Within PBEsol, a neutral Ta-on-Ag antisite in Ta3Ag (space group Pm-3n) (32-atom cell) is found to have an average displacement of first-nearest-neighbor atoms away from the defect site of -0.016 Å and a maximum host-atom displacement of 0.017 Å.
Within PBE+D3(BJ), V(S)^{×} in Sn3SSe5 (space group P3m1) (36-atom cell) is found to have an average displacement of first-nearest-neighbor atoms away from the defect site of 0.042 Å and a maximum host-atom displacement of 0.685 Å.
Within PBEsol, V(Si)^{×} (site 3 of 11) in GeSi11 (space group P3m1) (48-atom cell) is found to have an average displacement of first-nearest-neighbor atoms away from the defect site of -0.282 Å and a maximum host-atom displacement of 0.587 Å.
Within PBE, V(Pd)^{×} in HfPd2 (space group I4/mmm) (under +2.4% of biaxial strain in the (001) plane, 27-atom cell) is found to have an average displacement of first-nearest-neighbor atoms away from the defect site of -0.009 Å and a maximum host-atom displacement of 0.140 Å.